Calculated properties

compound & space group & case & theory & remark & result \\
\hline
acetylacetone (enol) adsorbed on Si(100)-(2×1), with one Cl on each dimer atom & - & coverage 0.85 per nm², intact & RPA+rSE@PBEsol//r2SCAN+rVV10 & not checked against measurements & energy of adsorption, negative when adsorption is favorable -0.38 eV \\
gaseous OMCTS & - & name: octamethylcyclotetrasiloxane & binary-encounter-Bethe (BEB) theory on Hartree-Fock orbitals with an ωB97M-V threshold & not checked against measurements & electron-impact ionisation rate coefficient for Maxwellian electrons at kT = 2 eV 5.4e-16 m³/s; electron-impact ionisation rate coefficient for Maxwellian electrons at kT = 3 eV 5.2e-15 m³/s; electron-impact ionisation rate coefficient for Maxwellian electrons at kT = 5 eV 4e-14 m³/s; electron-impact ionisation rate coefficient for Maxwellian electrons at kT = 10 eV 2.4e-13 m³/s \\
K adatom on free-standing monolayer 2H-MoS$_{2}$ & - & - & DFT-HSE06 & such sites, shapes and spins missed their lab check & net spin magnetic moment (q = +1) 0.0 Bohr magnetons; nearest-neighbor distance of the K atom (to S) in the +1 charge state 3.25 angstrom; perpendicular height of the K atom above the sheet's outermost atomic plane for q = +1 2.68 angstrom; Q$_{B}$(K) at q = +1 0.93 e \\
SiC (carborundum) & F$\bar{4}$3m & vacancy Frank partial, Burgers vector 1/3⟨111⟩, line along ⟨110⟩, fault plane (111), lowest core structure found, dipole array with cores 13 Å apart & dielectric-dependent r2SCAN hybrid on r2SCAN geometries & not checked against measurements; the cell has little or no gap, so it may not be converged; a split core, whose energy depends on the cell & total energy per unit length of dislocation line, E$_{core}$ + E$_{el}$ + E$_{SF}$, C/Si core average 2.434 eV/Å \\
the reaction O2* → 2 O* on Ru/Si-terminated CsCl-type RuSi(110) precovered with 13.4 O per nm² & - & 0.97 nm² cell & harmonic transition-state theory on rev-vdW-DF2 & this method missed its lab check on clean surfaces' barriers; the surface itself rearranges; the layer rearranges into a lower form than its reference; the layer has a lower arrangement that the search missed; the layer rearranges into a higher form than its reference, and a lower one may exist; may include a further rebuilding of the surface; the path may rise further; only an estimate, as no saddle converged & log10 of the reverse reaction rate per site in s⁻¹ at unit coverages and 300 °C -19.9 \\
perovskite-phase SrTiO$_{3}$ & - & (110) film clamped to the lattice of SrMoO3, space group P1, pseudocubic axes a ≤ b, single domain at 0 K and fixed strain & r2SCAN+rVV10 with PBEsol's Born charges and ε∞ & this method missed its lab check; the cell is polar, so this may be a frozen ferroelectric's response; its symmetry isn't settled; omits the quantum motion that keeps real SrTiO3 non-polar & mean static relative permittivity 145; static dielectric constant perpendicular to the film 147; static dielectric constant along a 184; static relative permittivity along the b axis 151; static dielectric constant along c 99.4 \\
polar orthorhombic (Pca21) HfO$_{2}$ with Sr on 3.12% of the cation sites and compensating vacancies on 1.56% of the O sites & - & (111) film at -2% biaxial strain, one quasi-random Hf31SrO63 cell, uniform polarization reversal through the tetragonal structure & DFT-r2SCAN & not checked against measurements; the tetragonal structure is distorted & transition-state energy for polarization switching, relative to the initial polar state 56.9 meV per formula unit; energy of the polarization-reversed state with respect to the starting state, for a fixed dopant arrangement 39.8 meV per formula unit; half of the polarisation reversal 2P_s along the c-axis 51.2 μC cm⁻² \\
amorphous gallium zinc oxide (Ga:Zn = 5:1 in atomic ratio) with interstitial fluorine & - & at a site where it rests at charge -1 as a fluoride ion, with F bonded to Ga at 1.96 Å, Ga at 2.00 Å, Fermi level at the conduction band minimum, against ½F2 & DFT-r2SCAN & a learned potential made the glass; not checked against measurements; one site in one model & defect formation energy E^f[X^q] for q = -1 -3.66 eV \\
La3Sn7 & Cmmm & r2SCAN structure, axes a < c < b & LAK + Boltzmann transport with a constant mean free path & not checked against measurements & orbital contribution to the transverse MR ratio (3-axis avg., B·λ = 100 T·nm) 7.5 %; orbital contribution to the transverse MR ratio (3-axis avg., B·λ = 1000 T·nm) 130 %; ordinary (orbital) longitudinal magnetoresistance averaged over three axes at a field–mean-free-path product of 100 T nm 3.8 %; ordinary (orbital) longitudinal magnetoresistance averaged over three axes at a field–mean-free-path product of 1000 T nm 44 % \\
the reaction Mo(C2H4)I3* → MoI3* + C2H4* on Mo(110) & - & - & optB88-vdW//rev-vdW-DF2 & the same calculation in rev-vdW-DF2 missed its lab check; the barrier may be far too high, as the path may not begin at the reactant's lowest pose; only an estimate, as no saddle converged & E$_{a}$ from the adsorbed reactant 0.60 eV \\
amorphous oxide of indium, gallium and zinc, metal atomic ratio 1:3:6 & - & - & DFT-HSE06 & a learned potential made the glass; not checked against measurements & mean m*$_{e}$ (electron effective mass) 0.278 m_0 \\
YMgTl & P$\bar{6}$2m & r2SCAN structure & r2SCAN + Boltzmann transport with a constant mean free path & not checked against measurements & orbital contribution to the transverse MR ratio (3-axis avg., B·λ = 100 T·nm) 2.2 %; orbital contribution to the transverse MR ratio (3-axis avg., B·λ = 1000 T·nm) 110 %; ordinary (orbital) longitudinal magnetoresistance averaged over three axes at a field–mean-free-path product of 100 T nm 0.60 %; ordinary (orbital) longitudinal magnetoresistance averaged over three axes at a field–mean-free-path product of 1000 T nm 12 % \\